1. bare (111)-oriented rhodium surface, surface Rh atom (bonded to H and 9 Rh; level with the adsorbate-free surface's top heavy atom; one of 4 alike) beside reacted Si2H6 (split into H2Si2 (on Rh) and 4 × H (on Rh)), adsorbed at a surface density of 1.01 × 10¹⁴ per cm²: r²SCAN ΔSCF on r²SCAN+rVV10 geometries (remark: its lab check passed, but had no case like this; other products may be lower) Rh 3d5/2 XPS peak position on a Fermi-referenced binding-energy scale calibrated with one measured line 306.77 eV, Rh 3d5/2 BE shift from the substrate signal -0.45 eV, initial-state Rh 3d5/2 chemical shift referenced to the substrate signal -0.47 eV, screening component of the substrate-referenced rhodium 3d5/2 binding-energy shift 0.02 eV